First-principles data

Crystal, Space group, System, Method, Remark, Result
Hf3RhCu2Al3, P31m, "neutral Al-on-Cu antisite, 54-atom cell", r2SCAN+SOC, -, DOS within ~0.4 eV of E_F 0.519 states/eV per atom
Ba2SeTe, P4/mmm, "(110) surface, 6.8 Å film", HSE, -, average nearest-neighbor distance ⟨d_NN⟩ 3.293 angstrom; film thickness (nucleus to nucleus) 3.663 angstrom; shortest interatomic contact 3.154 angstrom
Zn3Mg2S4Te (11-20), R3m, film thickness 5.9 Å, HSE, -, average nearest-neighbor distance ⟨d_NN⟩ 2.361 angstrom; film thickness (nucleus to nucleus) 5.096 angstrom; shortest interatomic contact 2.251 angstrom
NiVLaP2 (100), I-4m2, film thickness 3.8 Å, r²SCAN, -, ionisation energy 3.9 eV
IrScY, P31m, "Hf(Y) center, sublattice concentration 1/9", HSE, -, DOS within ~0.4 eV of E_F 0.765 states/eV per atom
VTiTa3C5, I4mm, -, PET-OMAD-S (machine-learned potential), -, E_f -0.7 eV/atom
Pb4SeTeS2, Cmmm, -, r²SCAN, -, K_0 51 GPa
ordered Si0.5Ge0.125Sn0.375, P3m1, "In(Sn) center (site 1 of 3), x_In = 16.7%", MS2, -, DOS within ~0.4 eV of E_F 0.152 states/eV per atom
Zn2Ag2Ca, I4/mmm, -, r²SCAN, -, E_f -0.2 eV/atom
In5SnSe6, P-1, close pair, GGA-PBEsol, doubtful, defect–defect interaction energy (negative if attractive) -0.069 eV
Sn3TeO4Br2, Amm2, -, HSE, -, mean atomic volume 20 Å³/atom
GaSc3O, P63/mmc, -, SevenNet-l3i5 (machine-learned potential), without LO-TO splitting, highest Γ-point phonon frequency 445 1/cm
Ti4NO (100), I41md, film thickness 10.4 Å, SevenNet-0 (machine-learned potential), -, specific surface energy 1.8 J/m^2
MoW2Nb8 (100), C2/m, film thickness 11.5 Å, GGA-PBEsol, -, electron work function 3.8 eV
Rh2IrTi, P4/mmm, -, WC, -, DOS within ~0.4 eV of E_F 0.853 states/eV per atom
Ti2Cd2TlCs3O8, P-4, -, HSE, doubtful: the cell and its end members may not have kept one structure, Cs2CdTiO4–Tl2CdTiO4 mixing energy (I-4 endmembers as reference) 1.938 meV/atom
Ti3Sc5As8, Cm, -, BEEF-vdW, doubtful: it includes the strain energy of another functional's geometry, E_f -1.1 eV/atom
YLaCa2 (110), P4mm, film thickness 10.5 Å, r²SCAN, -, DOS within ~0.2 eV of E_F 1.359 states/eV per atom
CrNb (110), Pm-3m, film thickness 10.8 Å, r²SCAN, -, electron work function 4.6 eV
Ni3C, P6322, -, GGA-PBEsol, -, DOS within ~0.4 eV of E_F 0.684 states/eV per atom
Ni3PtCo3, P63/m, -, MACE-MPA-0 (machine-learned potential), without LO-TO splitting, highest Γ-point phonon frequency 256 1/cm
Hf4MoC5, R-3m, "Ti substituting for Hf (site 1 of 2), 1 in 16", GGA-PBEsol, "doubtful: the cells may differ in a second way, such as a distortion that only some of them made, so their differences needn't come from the stated change", DOS within ~0.4 eV of E_F 0.236 states/eV per atom
TaTi3C, C2/m, "P(C) center, sublattice concentration 1/6", r²SCAN, -, energy of substitution 0.5 eV
Pb6SSe3Te2, P4mm, "Se(Te)^{×} center (site 1 of 2), simulation box of 24 atoms", DD-RSH-CAM+SOC, "doubtful: the k-points may have missed a band edge, or a crossing of bands", calculated largest energy gap near the Fermi level 0.396 eV; calculated HOMO-LUMO gap 0.396 eV
CsTaSBr4, C2, "(100) surface, 11.3 Å film", vdW-DF-cx, -, CBM depth below vacuum 4.6 eV
SnCu3 (11-20), P63/mmc, film thickness 5.5 Å, LDA, -, DOS within ~0.2 eV of E_F 0.352 states/eV per atom
Ga3CoSc, Pm-3m, "Li(Ga) center (14-fold site), sublattice concentration 1/18", r²SCAN, -, DOS within ~0.4 eV of E_F 0.461 states/eV per atom
Mg2Ba2Sb3, P-1, "Mg(i)^{×} center, simulation box of 28 atoms", r²SCAN, -, maximum host-atom displacement Δr_max 0.459 angstrom
Bi2BaO6 (10-11), P-31m, film thickness 14.8 Å, r2SCAN+rVV10, -, ionisation energy 6.9 eV
GaNi2Ca, P63/mmc, "Vac(Ni)^{×} center, 32-atom host supercell, chemical potentials taken from the elemental phases", SevenNet-0 (machine-learned potential), -, E_form 0.7 eV
RuCs2Cl6 (110), Fm-3m, film thickness 7.2 Å, r2SCAN+D3(BJ), -, magnetization M 0.2 μB/atom
MoV11, Immm, -, LDA, -, calculated bandgap 0.0 eV